Calculated properties

| Compound | Space group | Case | Functional | Remark | Result |
|---|---|---|---|---|---|
| ordered Rb0.5K0.5N3 | I422, no. 97 | - | r2SCAN meta-GGA | - | cell volume per atom 17.6 Å3/atom |
| L12 Tl3Yb | - | - | r2SCAN meta-GGA | - | N_5d(EF) of Yb in states/(eV·Yb atom) 0.57; N_4f(EF) of Yb in states/(eV·Yb atom) 0.67; N_6s(EF) of Tl in states/(eV·Tl atom) 0.071; N_6p(EF) of Tl in states/(eV·Tl atom) 0.36 |
| rubidium zinc chloride (Rb3ZnCl6) | Cmc2_1, no. 36 | - | r2SCAN+rVV10 | - | electric field gradient Vzz at Zn 1.32 ×10²¹ V/m²; ηQ(Zn) 0.31; abs(CQ) for Zn 3.91 MHz; Zn NQR frequency ν_NQR (highest line) 1.15 MHz |
| C30H28Cu2N6O12 | P-1 | - | HSE06 hybrid DFT | - | computed direct gap Eg^dir 3.43 eV |
| CoO5SbSr | C2/c, no. 15 | - | r2SCAN+U | - | site-averaged Co spin moment (incl. induced contributions) 4 μ_B |
| Ba-Ca-La-Ru compound BaCaLa2Ru | P4/mmm, no. 123 | 99Ru Mössbauer effect | r2SCAN meta-GGA | - | Ru Mössbauer shift δ (w.r.t. Ru metal) -0.07 mm/s; Ru quadrupole coupling constant -0.96 mm/s; electric field gradient Vzz at Ru -12.4 ×10²¹ V/m²; ηQ(Ru) 0.00 |
| bismuth metaphosphate | C222_1, no. 20 | - | r2SCAN meta-GGA | - | electron effective mass along c 0.49 m₀; effective mass of electrons along the crystallographic a axis 4.4 m₀; electron effective mass along the b axis 7.7 m₀ |
| F4Pu2Se | R-3m, no. 166 | - | r2SCAN+U | - | cell volume per atom 16.0 Å3/atom |
| KIrPtGe2 | I-4m2 | - | r2SCAN meta-GGA | - | avg. Bader vol. (K) 21.1 Å³; avg. Bader vol. (Ir) 22.3 Å³; avg. Bader vol. (Pt) 22.2 Å³; avg. Bader vol. (Ge) 23.0 Å³ |
| Ni5Te2O12 | C2 | - | HSE06 hybrid DFT | - | computed direct gap Eg^dir 1.79 eV; computed band gap including spin-orbit coupling 1.75 eV |
| CsPtOsO6 | Imma | - | r2SCAN meta-GGA | - | total spin moment (SOC included) 0.65 μB per formula unit |
| C6H6Br2Cl2CuN4 | C2/c, no. 15 | - | r2SCAN+rVV10 | - | average Cu Bader charge 0.96 e; average C Bader charge 0.70 e; average N Bader charge -1.30 e; average H Bader charge 0.26 e; average Br Bader charge -0.57 e; average Cl Bader charge -0.15 e |
| Ca2Mn2NP2 | C2/m, no. 12 | - | r2SCAN meta-GGA | metallic, and in good metals electrons carry most of the heat | B/G 1.54; compressional wave velocity 5.95 km/s; transverse speed of sound 3.51 km/s; average speed of sound 3.89 km/s; Debye characteristic temperature 449 K; amorphous limit of the lattice thermal conductivity 1.1 W/(m K) |
| Mo-Cr-Ir compound Mo2CrIr5 | Amm2, no. 38 | - | r2SCAN meta-GGA | - | elastic stiffness C44 175 GPa; elastic stiffness C55 164 GPa; elastic stiffness C66 168 GPa |
| ordered KSbTe0.5S1.5 | P1, no. 1 | - | r2SCAN+rVV10 | - | cell volume per atom 31.7 Å3/atom |
| Cl3FH2Rb2 | Fmm2, no. 42 | - | r2SCAN shifted to the HSE06 gap | - | refractive index at 589 nm for light polarized along a 1.51; refractive index n along [010] at λ = 589 nm 1.62; real part of the refractive index for E ∥ c at 589 nm 1.54 |